First-principles data

* Sc5PtSb3 (P63/mcm): DFT (PBE) near-Fermi-level density of states (DOS, window half-width ≈ 0.4 eV) 0.927 states/eV per atom
* NbW$_2$CN$_2$ (P3m1), at 2 GPa: DFT-LDA near-Fermi-level density of states (DOS, window half-width ≈ 0.4 eV) 0.511 states/eV per atom
* Al$_2$TaNbSe$_8$ (C2/m): DFT-LDA near-Fermi-level density of states (DOS, window half-width ≈ 0.4 eV) 0.280 states/eV per atom
* Co$_4$B$_3$ (C2/c): DFT (PBE) near-Fermi-level density of states (DOS, window half-width ≈ 0.4 eV) 0.949 states/eV per atom, near-E$_F$ spin polarization -24.55 %, maximum local spin moment 0.320 Bohr magnetons
* trigonal ordered HfS₀.₅Se₀.₅Te (P3m1), P3m1 order with 10% unlike pairs: r2SCAN+rVV10 near-Fermi-level density of states (DOS, window half-width ≈ 0.4 eV) 0.172 states/eV per atom
* Mo$_6$SnS$_8$ (R-3), ε_[0001] = -0.8%, uniaxial: DFT (PBEsol) (remark: doubtful) near-Fermi-level density of states (DOS, window half-width ≈ 0.4 eV) 0.476 states/eV per atom
* NbV$_4$Si$_3$ (I4/mcm), (001) biaxial strain, ε = +1.2%: DFT (PBEsol) near-Fermi-level density of states (DOS, window half-width ≈ 0.4 eV) 0.760 states/eV per atom, strain energy 5.335 meV atom⁻¹, average of the two in-plane principal stresses (tension taken as positive) 5.270 GPa
* Fe (I4/mmm), +4.5% [100]/[001] shear strain: DFT (PBEsol) near-Fermi-level density of states (DOS, window half-width ≈ 0.4 eV) 1.298 states/eV per atom, maximum local spin moment 1.513 Bohr magnetons [measured: unstrained Fe (γ (fcc)): ordered moment 0.7 μB (for Fe, precipitates in fcc copper, 1.5-4.6 K, neutron diffraction)]